Relaxed structures from a DFT study of interstitial C near the interface of Al2O3 on 4H-SiC(0001)

They can include metastable forms and reference structures, such as a clean host or a free molecule. Learned potentials proposed many of the starting structures, and made any amorphous part.

A periodic cell (Al50C76H4O81Si75, charge +1, net moment 1 μB), relaxed in r2SCAN:
286
Lattice="11.0974 0 0 -0.4268 11.0892 0 0.2194 0.2714 24.2736" pbc="T T T"
C 8.171 0.769 0.118
C 10.317 3.045 0.206
C 7.307 3.717 0.211
C 4.274 4.407 0.167
C 6.477 6.626 0.22
C 0.431 8.175 0.203
C 5.58 9.599 0.175
C 0.049 0.058 0.286
C 5.167 1.483 0.302
C 3.422 7.476 0.253
C 8.672 8.884 0.254
C 2.578 10.444 0.279
C 2.205 2.304 0.366
C 1.282 5.2 0.36
C 9.451 5.947 0.417
Si 6.478 0.235 0.796
Si 8.599 2.49 0.784
Si 5.6 3.237 0.829
Si 4.732 6.156 0.753
Si 6.884 8.369 0.783
Si 8.992 10.652 0.849
Si 0.45 1.807 0.871
Si 7.723 5.418 0.895
Si 1.696 6.979 0.85
Si 3.916 9.172 0.884
Si 0.864 9.864 0.878
Si 3.484 1.039 0.971
Si 2.63 4.021 0.99
Si 10.695 4.705 1.036
Si 9.906 7.665 0.979
C 6.463 0.261 2.717
C 8.594 2.485 2.717
C 5.595 3.23 2.737
C 4.727 6.19 2.692
C 6.9 8.404 2.703
C 9.016 10.632 2.747
C 3.466 1.021 2.814
C 0.484 1.766 2.766
C 2.611 3.988 2.834
C 7.725 5.434 2.78
C 1.744 6.93 2.758
C 9.874 7.669 2.832
C 3.883 9.165 2.76
C 0.907 9.888 2.768
C 10.71 4.702 2.868
Si 5.18 7.911 3.344
Si 1.749 0.522 3.404
Si 9.863 1.265 3.384
Si 6.887 1.992 3.354
Si 3.906 2.751 3.419
Si 0.904 3.472 3.443
Si 8.989 4.196 3.419
Si 6.008 4.958 3.37
Si 3.039 5.722 3.398
Si 0.054 6.438 3.443
Si 8.152 7.166 3.392
Si 2.18 8.653 3.395
Si 10.292 9.403 3.406
Si 7.311 10.126 3.366
Si 4.338 10.872 3.398
C 1.755 0.517 5.294
C 9.868 1.259 5.289
C 6.881 1.99 5.269
C 3.896 2.735 5.303
C 0.909 3.465 5.318
C 9.002 4.202 5.308
C 6.008 4.954 5.269
C 3.036 5.702 5.292
C 0.053 6.427 5.319
C 8.152 7.168 5.283
C 5.176 7.91 5.26
C 2.186 8.647 5.291
C 10.295 9.396 5.293
C 7.309 10.123 5.27
C 4.324 10.866 5.289
Si 6.459 0.264 5.902
Si 3.466 1.006 5.912
Si 0.478 1.742 5.926
Si 8.581 2.479 5.918
Si 5.604 3.227 5.9
Si 2.616 3.97 5.918
Si 10.719 4.694 5.923
Si 7.716 5.442 5.899
Si 4.741 6.19 5.902
Si 1.758 6.925 5.925
Si 9.861 7.665 5.904
Si 6.881 8.404 5.904
Si 3.897 9.139 5.908
Si 0.907 9.88 5.913
Si 9.012 10.62 5.91
C 6.453 0.257 7.793
C 3.465 1.002 7.799
C 0.484 1.736 7.821
C 8.581 2.472 7.823
C 5.602 3.223 7.791
C 2.615 3.962 7.808
C 10.724 4.686 7.804
C 7.718 5.442 7.779
C 4.735 6.187 7.795
C 1.754 6.916 7.814
C 9.864 7.654 7.777
C 6.885 8.403 7.802
C 3.894 9.137 7.808
C 0.912 9.869 7.795
C 9.015 10.613 7.802
Si 8.149 0.735 8.438
Si 5.176 1.492 8.413
Si 2.198 2.235 8.436
Si 10.293 2.958 8.437
Si 7.301 3.722 8.42
Si 4.323 4.456 8.419
Si 1.331 5.188 8.428
Si 9.435 5.933 8.407
Si 6.443 6.678 8.409
Si 3.454 7.417 8.436
Si 0.455 8.145 8.416
Si 8.611 8.875 8.433
Si 5.605 9.622 8.443
Si 2.611 10.371 8.442
Si 10.731 11.089 8.427
C 9.386 5.732 10.208
C 8.137 0.713 10.347
C 5.173 1.486 10.29
C 7.269 3.692 10.347
C 4.314 4.447 10.321
C 1.313 5.162 10.35
C 6.431 6.669 10.298
C 3.408 7.413 10.344
C 0.36 8.156 10.307
C 8.742 8.842 10.347
C 10.747 11.071 10.315
C 2.211 2.239 10.353
C 10.295 2.892 10.377
C 5.625 9.595 10.35
C 2.616 10.374 10.356
Si 10.682 4.639 10.807
Si 7.706 5.438 10.827
Si 0.516 1.678 10.914
Si 8.544 2.439 10.893
Si 5.581 3.198 10.908
Si 2.619 3.964 10.94
Si 4.725 6.183 10.923
C 10.024 8.108 10.88
Si 9.041 10.601 10.929
Si 6.415 0.239 10.98
Si 3.493 1.014 10.959
Si 1.683 6.907 10.952
Si 6.933 8.367 10.976
Si 3.89 9.122 10.956
Si 0.902 9.836 10.955
Si 9.621 6.684 11.985
H 0.576 1.603 12.386
O 8.104 5.922 12.431
H 4.717 6.165 12.419
O 10.448 5.121 12.45
O 6.191 0.3 12.61
O 3.647 1.128 12.638
O 8.445 2.434 12.56
O 5.592 3.183 12.582
O 2.75 4.004 12.627
O 1.769 6.866 12.627
O 6.859 8.344 12.59
O 3.759 9.222 12.614
O 0.888 9.634 12.6
O 9.088 10.686 12.578
O 9.627 7.655 13.366
Al 4.263 10.801 13.479
Al 3.986 2.884 13.57
Al 9.569 1.104 13.716
Al 9.402 4.143 13.715
Al 2.017 8.53 13.671
Al 6.892 2.413 13.756
Al 7.892 7.793 13.847
Al 10.088 9.489 13.85
Al 2.563 5.455 13.919
O 10.424 2.716 13.987
O 10.47 11.211 14.437
O 7.739 3.909 14.484
O 7.99 1.13 14.624
O 5.168 1.997 14.642
O 2.749 10.165 14.604
O 3.937 4.426 14.713
O 2.866 7.13 14.713
O 8.431 9.258 14.796
O 2.069 1.711 14.852
O 1.258 4.601 14.931
O 0.473 8.925 14.855
Al 1.096 11.063 14.904
Al 0.747 2.835 15.04
O 9.771 5.248 15.07
O 5.195 10.487 15.145
O 7.572 6.92 15.345
Al 7.924 5.202 15.752
Al 6.75 11.201 15.778
Al 0.156 5.54 15.991
Al 3.854 9.659 16.086
Al 4.79 1.42 16.255
Al 4.464 4.445 16.399
Al 8.093 8.523 16.407
Al 2.845 7.217 16.482
O 10.935 2.44 16.573
O 0.975 6.953 16.613
O 6.279 4.427 16.72
Al 0.386 8.685 16.683
O 0.601 10.774 16.661
O 4.548 8.038 16.833
O 6.446 1.437 16.884
O 2.333 8.942 16.877
O 7.326 10.104 17.024
O 3.502 11.173 17.027
O 4.104 2.831 17.134
O 3.263 5.579 17.245
O 9.699 8.531 17.18
O 8.9 5.128 17.319
Al 0.244 1.052 17.615
O 0.376 4.74 17.63
Al 6.864 2.988 17.709
Al 10.054 3.62 17.738
O 7.277 7.506 17.795
Al 1.948 10.535 17.863
O 8.55 2.687 18.117
Al 5.595 7.81 18.264
O 1.887 1.202 18.378
Al 1.91 5.207 18.424
Al 8.635 6.513 18.397
Al 3.339 2.186 18.59
O 0.579 9.084 18.616
O 9.684 11.249 18.566
Al 7.075 10.358 18.779
O 5.51 9.509 18.942
Al 9.9 9.145 19.021
O 10.708 2.589 19.152
O 2.427 3.616 19.215
Al 9.165 1.49 19.406
O 6.154 3.492 19.352
O 9.816 7.278 19.441
O 2.65 10.083 19.388
O 4.627 1.214 19.473
O 5.339 6.476 19.541
O 7.37 0.874 19.583
O 8.176 9.338 19.643
O 1.701 6.469 19.684
Al 4.275 10.497 19.712
O 8.128 5.52 19.774
Al 1.782 8.447 19.829
Al 6.463 5.142 19.966
Al 1.058 2.841 20.089
Al 5.939 2.071 20.459
O 3.41 8.186 20.562
Al 9.434 6.297 20.936
O 10.209 9.731 20.936
O 1.53 1.374 21.036
Al 4.402 6.927 21.101
O 9.633 1.214 21.198
O 0.666 4.179 21.154
Al 1.495 5.814 21.426
Al 8.526 9.194 21.428
Al 11.161 0.286 21.483
O 1.368 9.064 21.521
O 4.512 10.363 21.466
O 4.427 2.567 21.597
O 3.409 5.484 21.604
O 11.021 6.84 21.74
O 8.28 7.404 21.719
O 7.21 2.358 21.799
O 6.443 5.156 21.794
O 5.736 7.904 21.858
O 9.251 4.689 22.01
Al 3.022 9.341 22.044
O 7.281 10.383 21.968
Al 2.997 1.439 22.122
Al 8.271 0.965 22.382
Al 7.659 3.968 22.525
Al 0.004 8.511 22.541
Al 5.767 9.62 22.488
Al 3.933 4.068 22.61
Al 6.881 6.795 22.572
Al 10.843 4.174 22.716
O 2.731 10.952 23.03
O 0.377 0.334 23.136
O 3.507 8.004 23.088
O 9.378 9.142 23.113
O 2.6 2.811 23.166
O 1.223 5.229 23.204
H 5.365 1.745 23.481
H 9.722 6.265 23.603

A periodic cell (Al50C76H4O81Si75), relaxed in r2SCAN:
286
Lattice="11.0974 0 0 -0.4268 11.0892 0 0.2194 0.2714 24.2736" pbc="T T T"
C 8.158 0.755 0.108
C 10.306 3.034 0.194
C 7.295 3.707 0.195
C 4.261 4.399 0.161
C 6.464 6.617 0.209
C 0.417 8.163 0.195
C 8.658 8.872 0.244
C 5.565 9.589 0.155
C 0.038 0.046 0.281
C 5.154 1.475 0.297
C 3.41 7.472 0.252
C 2.57 10.433 0.265
C 2.195 2.292 0.359
C 1.271 5.19 0.352
C 9.437 5.937 0.406
Si 4.718 6.149 0.746
Si 6.464 0.223 0.785
Si 8.586 2.478 0.772
Si 5.587 3.228 0.821
Si 1.684 6.971 0.843
Si 6.869 8.361 0.771
Si 8.979 10.64 0.841
Si 0.438 1.796 0.864
Si 7.709 5.409 0.885
Si 3.903 9.165 0.878
Si 0.854 9.853 0.867
Si 3.471 1.028 0.965
Si 2.617 4.011 0.983
Si 10.682 4.695 1.024
Si 9.892 7.655 0.97
C 6.445 0.252 2.708
C 8.576 2.478 2.706
C 5.579 3.224 2.73
C 4.712 6.182 2.688
C 6.881 8.396 2.695
C 8.998 10.623 2.74
C 3.45 1.013 2.809
C 0.467 1.759 2.76
C 2.595 3.98 2.828
C 7.708 5.429 2.771
C 1.727 6.922 2.753
C 9.855 7.662 2.824
C 3.868 9.159 2.756
C 0.892 9.88 2.759
C 10.693 4.695 2.857
Si 6.868 1.983 3.347
Si 5.161 7.904 3.341
Si 1.732 0.513 3.399
Si 9.844 1.259 3.376
Si 3.89 2.743 3.415
Si 0.886 3.467 3.438
Si 8.971 4.191 3.411
Si 5.993 4.951 3.368
Si 3.023 5.714 3.394
Si 0.035 6.433 3.436
Si 8.133 7.161 3.389
Si 2.164 8.646 3.391
Si 10.275 9.396 3.4
Si 7.291 10.118 3.361
Si 4.32 10.864 3.395
C 1.734 0.51 5.289
C 9.843 1.257 5.277
C 6.855 1.984 5.259
C 3.877 2.729 5.298
C 0.885 3.465 5.313
C 8.977 4.2 5.297
C 5.994 4.949 5.268
C 3.019 5.696 5.287
C 0.028 6.427 5.311
C 8.128 7.167 5.284
C 5.151 7.903 5.256
C 2.165 8.642 5.286
C 10.273 9.394 5.288
C 7.283 10.117 5.265
C 4.301 10.859 5.285
Si 6.434 0.259 5.902
Si 3.445 1 5.912
Si 0.454 1.738 5.917
Si 8.551 2.478 5.91
Si 5.586 3.224 5.904
Si 2.596 3.964 5.915
Si 10.69 4.697 5.919
Si 7.699 5.441 5.907
Si 4.726 6.182 5.905
Si 1.736 6.917 5.917
Si 9.838 7.665 5.909
Si 6.85 8.398 5.909
Si 3.875 9.133 5.91
Si 0.884 9.872 5.913
Si 8.986 10.62 5.903
C 6.421 0.257 7.791
C 3.442 0.998 7.799
C 0.455 1.733 7.799
C 8.542 2.479 7.8
C 5.583 3.225 7.794
C 2.594 3.954 7.797
C 10.686 4.693 7.797
C 7.705 5.446 7.791
C 4.725 6.176 7.795
C 1.728 6.902 7.795
C 9.834 7.666 7.786
C 6.843 8.398 7.805
C 3.866 9.13 7.815
C 0.882 9.86 7.8
C 8.98 10.619 7.788
Si 8.116 0.749 8.429
Si 5.153 1.499 8.421
Si 2.166 2.231 8.429
Si 10.257 2.961 8.413
Si 7.279 3.737 8.447
Si 4.3 4.45 8.429
Si 1.301 5.17 8.42
Si 9.41 5.945 8.424
Si 6.432 6.668 8.447
Si 3.432 7.391 8.419
Si 0.445 8.129 8.426
Si 8.553 8.895 8.431
Si 2.58 10.367 8.44
Si 10.695 11.091 8.418
Si 5.574 9.631 8.464
C 8.096 0.749 10.326
C 5.149 1.513 10.295
C 2.17 2.23 10.339
C 10.244 2.947 10.29
C 4.291 4.443 10.33
C 1.292 5.137 10.307
C 9.424 5.961 10.294
C 6.434 6.665 10.34
C 3.405 7.363 10.307
C 0.451 8.106 10.318
C 8.548 8.906 10.311
C 10.697 11.075 10.299
C 7.281 3.759 10.364
C 5.561 9.634 10.398
C 2.563 10.378 10.363
Si 3.464 1.024 10.949
Si 0.444 1.722 10.881
Si 8.53 2.477 10.871
Si 2.585 3.954 10.933
Si 10.662 4.685 10.912
Si 4.726 6.171 10.929
Si 1.698 6.832 10.921
Si 3.829 9.091 10.884
Si 0.853 9.825 10.938
Si 8.973 10.626 10.909
Si 6.39 0.295 11.007
Si 5.577 3.232 10.955
Si 7.761 5.498 11.028
Si 9.827 7.679 10.951
Si 6.855 8.384 10.998
H 0.459 1.689 12.357
H 4.673 6.184 12.423
O 8.431 2.446 12.53
O 10.576 4.648 12.494
O 9.075 10.738 12.546
O 3.611 1.14 12.61
O 5.544 3.179 12.621
O 2.694 3.971 12.616
O 1.686 6.667 12.585
O 9.737 7.866 12.606
O 6.926 8.238 12.59
O 0.778 9.598 12.574
O 6.257 0.515 12.654
O 8.021 5.647 12.662
C 3.532 8.901 12.76
O 4.472 9.304 13.504
Al 3.795 2.82 13.643
Al 9.301 4.172 13.615
Al 8.145 7.439 13.562
Al 1.784 8.2 13.618
Al 9.602 1.078 13.728
Al 6.918 2.354 13.668
Al 10.203 9.471 13.673
Al 4.383 11.216 13.746
Al 2.483 5.347 13.916
O 10.282 2.678 14.114
O 10.584 11.185 14.353
O 8.022 1.067 14.615
O 5.024 1.837 14.617
O 7.699 3.781 14.57
O 8.725 8.948 14.608
O 2.067 1.942 14.717
O 3.869 4.344 14.734
O 2.765 6.971 14.713
O 2.823 10.592 14.737
O 0.431 8.663 14.767
Al 1.612 0.204 14.882
Al 0.639 2.909 15.027
O 1.189 4.614 14.971
O 9.728 5.287 15.018
O 7.615 6.857 15.224
O 5.245 10.697 15.411
Al 7.908 5.16 15.704
Al 7.272 0.212 15.9
Al 0.081 5.556 15.998
Al 3.842 9.687 16.042
Al 8.163 8.416 16.209
Al 4.86 1.278 16.313
Al 4.43 4.384 16.403
Al 2.843 7.174 16.457
O 10.955 2.406 16.602
Al 0.387 8.629 16.594
O 0.631 10.792 16.59
O 0.981 6.903 16.693
O 6.23 4.452 16.751
O 4.522 8.017 16.785
O 2.31 8.927 16.757
O 6.508 1.51 16.931
O 7.462 10.058 16.952
O 4.11 2.743 17.106
O 9.716 8.46 17.138
O 3.55 11.107 17.214
O 8.883 5.079 17.289
O 3.262 5.541 17.251
Al 0.247 1.008 17.614
O 0.331 4.719 17.64
Al 6.889 3.06 17.719
Al 10.052 3.579 17.749
O 7.291 7.468 17.695
Al 1.927 10.462 17.859
O 8.552 2.68 18.164
Al 5.617 7.778 18.174
Al 8.647 6.5 18.339
O 1.868 1.137 18.404
Al 1.88 5.19 18.388
O 9.677 11.202 18.549
Al 3.326 2.124 18.553
O 0.592 9.083 18.572
Al 7.127 10.291 18.721
O 5.541 9.474 18.872
Al 9.905 9.097 18.964
O 10.709 2.538 19.166
O 2.417 3.575 19.172
Al 9.162 1.447 19.406
O 6.164 3.483 19.367
O 9.836 7.244 19.406
O 2.658 10.003 19.382
O 4.619 1.205 19.495
O 5.357 6.464 19.498
O 7.391 0.797 19.563
O 8.192 9.271 19.621
Al 4.289 10.481 19.619
O 8.135 5.521 19.74
O 1.682 6.437 19.671
Al 1.771 8.408 19.82
Al 6.475 5.138 19.943
Al 1.07 2.806 20.073
Al 5.934 2.051 20.452
O 3.381 8.116 20.574
Al 9.437 6.278 20.902
O 10.213 9.698 20.931
O 1.538 1.347 21.04
Al 4.421 6.884 21.048
O 0.682 4.147 21.147
O 9.635 1.171 21.198
Al 1.501 5.79 21.406
Al 8.528 9.167 21.406
O 4.514 10.318 21.399
Al 11.17 0.254 21.476
O 1.363 9.052 21.513
O 4.437 2.554 21.607
O 3.419 5.456 21.585
O 11.02 6.818 21.725
O 8.287 7.377 21.707
O 7.214 2.328 21.784
O 6.452 5.143 21.774
O 5.73 7.87 21.838
O 9.253 4.664 21.986
Al 3.03 9.315 22.004
O 7.279 10.347 21.956
Al 3.01 1.418 22.11
Al 8.267 0.929 22.368
Al 7.66 3.945 22.505
Al -0.003 8.494 22.523
Al 5.752 9.593 22.456
Al 3.928 4.05 22.604
Al 6.882 6.777 22.558
Al 10.845 4.155 22.698
O 2.759 10.932 23.016
O 0.38 0.315 23.132
O 3.509 8.014 23.096
O 9.368 9.125 23.105
O 2.598 2.789 23.16
O 1.224 5.213 23.194
H 5.35 1.738 23.477
H 9.707 6.255 23.592

A periodic cell (Al50C76H4O81Si75, charge -1, net moment 1 μB), relaxed in r2SCAN:
286
Lattice="11.0974 0 0 -0.4268 11.0892 0 0.2194 0.2714 24.2736" pbc="T T T"
C 8.16 0.782 0.105
C 10.311 3.067 0.21
C 7.297 3.732 0.194
C 4.265 4.425 0.155
C 6.465 6.642 0.208
C 0.418 8.191 0.192
C 5.565 9.613 0.165
C 0.04 0.077 0.272
C 5.158 1.506 0.294
C 3.414 7.505 0.259
C 8.658 8.898 0.252
C 2.568 10.464 0.255
C 2.195 2.324 0.357
C 1.278 5.222 0.362
C 9.443 5.966 0.41
Si 4.722 6.178 0.749
Si 6.467 0.253 0.784
Si 8.591 2.508 0.773
Si 5.592 3.26 0.823
Si 1.688 7.005 0.847
Si 6.872 8.387 0.775
Si 8.984 10.671 0.837
Si 0.443 1.828 0.867
Si 7.714 5.437 0.882
Si 3.905 9.199 0.883
Si 0.856 9.884 0.86
Si 3.475 1.061 0.957
Si 2.623 4.044 0.983
Si 10.691 4.73 1.036
Si 9.898 7.686 0.976
C 6.459 0.295 2.703
C 8.591 2.52 2.704
C 5.593 3.269 2.728
C 4.725 6.224 2.687
C 6.896 8.435 2.694
C 9.015 10.666 2.734
C 3.464 1.056 2.802
C 0.484 1.802 2.759
C 2.61 4.024 2.827
C 7.722 5.469 2.768
C 1.743 6.966 2.755
C 9.873 7.703 2.826
C 3.88 9.204 2.757
C 0.906 9.922 2.753
C 10.71 4.741 2.865
Si 6.884 2.029 3.344
Si 5.177 7.948 3.342
Si 1.749 0.556 3.398
Si 9.861 1.303 3.374
Si 3.905 2.789 3.414
Si 0.904 3.512 3.442
Si 8.989 4.236 3.413
Si 6.009 4.997 3.371
Si 3.039 5.759 3.399
Si 0.056 6.479 3.446
Si 8.152 7.203 3.389
Si 2.179 8.691 3.395
Si 10.293 9.44 3.399
Si 7.308 10.162 3.356
Si 4.336 10.91 3.393
C 6.881 2.043 5.248
C 1.76 0.562 5.283
C 9.87 1.311 5.27
C 3.9 2.788 5.293
C 0.912 3.522 5.314
C 9.007 4.258 5.296
C 6.018 5.01 5.269
C 3.045 5.752 5.29
C 0.061 6.484 5.319
C 8.158 7.22 5.277
C 5.178 7.958 5.251
C 2.191 8.696 5.287
C 10.3 9.446 5.284
C 7.31 10.172 5.253
C 4.328 10.916 5.278
Si 6.463 0.319 5.891
Si 3.471 1.06 5.905
Si 0.483 1.795 5.914
Si 8.581 2.535 5.902
Si 5.612 3.284 5.9
Si 2.622 4.024 5.925
Si 10.722 4.757 5.929
Si 7.729 5.499 5.908
Si 4.749 6.245 5.915
Si 1.771 6.976 5.937
Si 9.866 7.72 5.914
Si 6.882 8.454 5.901
Si 3.903 9.189 5.909
Si 0.911 9.926 5.919
Si 9.014 10.673 5.897
C 6.464 0.329 7.769
C 3.476 1.07 7.779
C 0.493 1.802 7.787
C 8.584 2.546 7.781
C 5.618 3.297 7.782
C 2.626 4.026 7.808
C 10.729 4.766 7.805
C 7.742 5.513 7.785
C 4.752 6.254 7.805
C 1.778 6.971 7.82
C 9.869 7.726 7.787
C 6.886 8.463 7.785
C 3.908 9.2 7.801
C 0.918 9.921 7.799
C 9.017 10.68 7.774
Si 8.166 0.82 8.412
Si 5.189 1.568 8.401
Si 2.204 2.297 8.43
Si 10.297 3.032 8.407
Si 7.322 3.802 8.43
Si 4.337 4.525 8.431
Si 9.447 6.009 8.439
Si 6.466 6.739 8.438
Si 0.48 8.183 8.439
Si 8.592 8.959 8.433
Si 5.62 9.7 8.437
Si 2.629 10.44 8.431
Si 10.73 11.163 8.409
Si 1.341 5.248 8.458
Si 3.477 7.489 8.473
C 8.169 0.83 10.3
C 5.195 1.587 10.267
C 2.214 2.307 10.335
C 10.291 3.027 10.268
C 7.335 3.827 10.333
C 4.341 4.526 10.326
C 9.458 6.02 10.313
C 6.471 6.745 10.312
C 0.479 8.143 10.319
C 8.593 8.972 10.316
C 5.633 9.723 10.328
C 2.631 10.461 10.313
C 10.737 11.159 10.274
C 1.342 5.23 10.365
C 3.474 7.509 10.394
Si 6.47 0.37 10.926
Si 3.497 1.093 10.943
Si 0.484 1.796 10.886
Si 8.592 2.553 10.869
Si 5.643 3.304 10.901
Si 2.638 4.023 10.935
Si 10.694 4.744 10.943
Si 4.779 6.263 10.949
Si 0.907 9.879 10.858
Si 9.036 10.693 10.918
Si 7.775 5.57 11.012
Si 1.766 6.944 10.998
Si 9.855 7.738 10.972
Si 6.883 8.466 10.978
Si 3.929 9.27 10.979
H 0.443 1.874 12.342
H 4.773 6.208 12.439
O 8.484 2.532 12.528
O 10.554 4.631 12.527
O 9.104 10.771 12.549
O 6.375 0.566 12.583
O 3.762 1.268 12.598
O 5.669 3.249 12.577
O 2.802 4.01 12.618
O 7.907 5.736 12.636
O 9.699 7.851 12.63
O 6.88 8.32 12.576
O 4.022 9.542 12.577
O 1.818 6.788 12.664
C 0.919 9.73 12.657
O 1.207 11.005 13.029
Al 4.454 11.029 13.438
Al 4.104 2.935 13.509
Al 8.027 7.383 13.54
Al 6.974 2.278 13.649
Al 9.4 3.949 13.669
Al 10.127 9.271 13.836
Al 9.628 0.894 13.875
Al 2.531 5.34 13.945
Al 1.779 8.288 13.892
O 10.394 2.488 14.148
O 7.99 0.983 14.622
O 5.129 1.848 14.578
O 7.759 3.682 14.582
O 8.566 8.859 14.624
O 3.953 4.344 14.728
O 10.37 10.922 14.669
O 2.782 6.946 14.809
O 2.598 9.816 14.756
Al 1.121 11.031 14.831
O 0.262 8.348 14.942
O 1.266 4.479 14.992
O 2.053 1.625 15.112
Al 0.722 2.736 15.148
O 9.778 5.105 15.064
O 5.132 10.476 15.124
O 7.612 6.733 15.237
Al 7.956 5.054 15.707
Al 6.688 11.15 15.793
Al 0.134 5.439 15.996
Al 3.812 9.522 16.043
Al 4.706 1.299 16.211
Al 8.099 8.305 16.235
Al 4.445 4.338 16.419
Al 2.88 7.082 16.556
O 0.617 10.515 16.634
O 10.887 2.291 16.664
O 6.227 4.326 16.739
Al 0.363 8.491 16.748
O 1.032 6.735 16.843
O 4.58 7.928 16.752
O 6.365 1.332 16.883
O 7.338 9.965 16.917
O 2.354 8.747 17.043
O 3.487 11.029 17.034
O 4.054 2.714 17.113
O 9.645 8.338 17.203
O 8.858 5.014 17.326
O 3.297 5.464 17.303
Al 0.218 0.799 17.483
O 0.3 4.59 17.626
Al 6.81 2.892 17.673
O 7.261 7.393 17.721
Al 9.984 3.496 17.755
Al 1.946 10.399 17.855
O 8.481 2.547 18.062
Al 5.605 7.732 18.189
O 1.812 1.062 18.324
Al 8.642 6.447 18.347
Al 1.806 5.197 18.353
Al 3.227 2.1 18.545
O 9.646 11.169 18.547
O 0.522 8.988 18.656
Al 7.074 10.262 18.692
O 5.489 9.434 18.874
Al 9.854 9.028 19.014
O 2.33 3.542 19.165
O 10.537 2.626 19.292
O 6.14 3.422 19.343
Al 9.123 1.415 19.388
O 2.617 10.031 19.424
O 4.558 1.17 19.462
O 5.336 6.42 19.499
O 9.796 7.194 19.451
O 7.327 0.762 19.558
O 8.141 9.259 19.632
O 1.667 6.412 19.688
Al 4.264 10.451 19.652
O 8.109 5.479 19.762
Al 1.762 8.377 19.819
Al 6.453 5.077 19.922
Al 0.966 2.829 20.076
Al 5.888 2.012 20.436
O 3.382 8.117 20.562
Al 9.403 6.242 20.928
O 1.484 1.354 21.008
Al 4.41 6.869 21.03
O 10.185 9.663 20.951
O 9.581 1.103 21.192
O 0.671 4.157 21.186
Al 1.489 5.786 21.415
Al 8.493 9.154 21.422
O 4.507 10.311 21.417
O 1.353 9.015 21.52
Al 10.705 11.328 21.468
O 4.404 2.541 21.588
O 3.409 5.459 21.593
O 10.992 6.798 21.748
O 8.269 7.363 21.73
O 7.178 2.309 21.78
O 6.421 5.113 21.77
O 5.714 7.85 21.831
O 9.231 4.653 22.009
Al 3.009 9.325 22.002
O 7.247 10.326 21.978
Al 2.95 1.435 22.09
Al 8.231 0.913 22.369
Al 7.637 3.926 22.501
Al -0.026 8.482 22.518
Al 5.725 9.566 22.476
Al 3.929 4.051 22.596
Al 6.858 6.753 22.556
Al 10.835 4.186 22.722
O 2.735 10.954 23.001
O 0.384 0.364 23.12
O 3.529 8.06 23.106
O 9.355 9.135 23.114
O 2.588 2.809 23.155
O 1.227 5.239 23.21
H 5.352 1.769 23.474
H 9.718 6.286 23.596
